DFT results

r²SCAN gives the vacancy–Ca complex (VN–CaAl) in wurtzite aluminum nitride (P6₃mc) (charge-state-specific ground-state geometry) (remark: not checked against measurements) a (+/2+) defect level above the top of the valence band of 0.86 eV, a pressure coefficient of the (+2/+1) transition level relative to the valence band maximum of -13 meV/GPa and a pressure derivative of the (+2/+1) level depth below the conduction-band minimum of 55 meV/GPa.
DD-PBE0 on HSE06 geometries gives the Fe–As complex (FeGa–AsN) in wurtzite gallium nitride (P6₃mc) (q = +1, S = 2, approx. C3v) (remark: may be spin-contaminated) a total spin population on the As atoms of -0.18 electrons, a total spin population on the Fe atoms of 3.56 electrons, a total spin population on the Ga atoms of 0.10 electrons and a total spin population on the N atoms of 0.51 electrons.
PBEsol on HSE06 geometries predicts that interstitial Co in diamond cubic Si (Fd-3m) (charge 0, spin 1/2, about D3d symmetry, nucleus: Si with 4 Si at 2.35 to 2.36 Å, 3.55 Å from the atom with the most spin, mean of 6 alike) (remark: not HSE06's ground state; another electronic state than HSE06's; not a gapped ground state in this method; the isotropic part lacks core polarization) has an isotropic HFCC of ²⁹Si of 5.05 MHz and an A_dip(²⁹Si) (A∥ = A_iso + 2A_dip) of -0.23 MHz.
ωB97X-D3(BJ) gives gaseous Rh(iPr-amd)(C2H4)⁺ (doublet, cation of: (N,N'-diisopropylacetamidinato)(ethylene)rhodium) a ∠N–Rh–N of 66 degrees.
r²SCAN predicts that an O atom (bonded to 1 In and 2 Ga at 1.83 to 2.21 Å) in amorphous multicomponent oxide with In, Ga and Zn cations in a mole ratio of 1:2:1 (melt-quench model no. 5, without defects) (remark: such values missed their lab check; a learned potential made the glass) has a ¹⁷O quadrupolar coupling constant C_Q of 4.48 MHz and an asymmetry η_Q of the quadrupole coupling tensor of 0.31.
r²SCAN gives a suspended 1.56 nm diameter [001]-oriented nanowire of zirconium disilicide (Cmcm) (42 atoms/cell, cell formula Zr₁₄Si₂₈) (remark: not checked against measurements; partly reconstructed from the ideal cut) an excess energy with respect to bulk at 0 K of 0.478 eV/atom and a (E − E_bulk)/A at 0 K (A the nominal surface area) of 1.79 J m⁻².
r²SCAN predicts that Nb solute in trinickel silicide (Pm-3m) (element-rich limits at μ_i = μ_i(pure element) or where a vacancy formation energy reaches zero, other compounds neglected) (remark: not checked against measurements; a lower, disordered structure isn't counted; this route is in doubt) has an equilibrium E_a for interstitial diffusion from the ground-state site, Ni-rich of 6.94 eV and an equilibrium E_a for interstitial diffusion from the ground-state site, Si-rich of 5.62 eV.
DD-r²SCAN predicts that the vacancy–Mg complex (VO–MgHf) in m-hafnium oxide (O site with 3 Hf ligands, mean bond length 2.08 Å, net spin moment 1 μB when the charge is +1 and 0 μB when it is 0) (remark: one charge is never the lowest (negative U); the host also self-traps holes; such values missed their lab check) has a vertical photoionization energy for hole emission from charge state +1 of 2.83 eV.
DD-PBE0 on HSE06 geometries gives the H–Li complex (Hᵢ–Li_Ga) in β-gallium oxide (charge 0, spin 1/2, on the Ga site with 4 O at a mean 1.84 Å, about C1 symmetry, nucleus: Ga with 4 O at 1.83 to 1.86 Å, 3.28 Å from the atom with the most spin) (remark: the sign means little, as η is near 1) a ⁶⁹Ga quadrupole coupling constant of 15.9 MHz.
r²SCAN gives an O atom (bonded to 3 In and 1 Zn at 2.08 to 2.19 Å) in amorphous InZnO_x (In/Zn = 2/1) (melt-quench model no. 5, without defects) (remark: such values missed their lab check; a learned potential made the glass) a ¹⁷O quadrupolar coupling constant C_Q of -3.47 MHz and an asymmetry η_Q of the quadrupole coupling tensor of 0.76.
PBEsol gives θ-CuAl₂ with Zr substituted on Cu sites at the (112)[1-10] symmetric tilt grain boundary (solute coverage of one atom per 0.83 nm²) (remark: not checked against measurements) a minimum segregation energy over all sites, relative to a substitutional site in bulk CuAl₂ (negative if bound) of -1.92 eV.
rev-vdW-DF2 with HSE06 band edges gives a Ni-on-Mo substitution (NiMo) in α-molybdenum ditelluride (μ_i = μ_i(pure element) for every species) (remark: not checked against measurements) a formation energy with the Fermi level at midgap of 1.96 eV and a most stable charge state with the Fermi level at midgap of 0.00 e.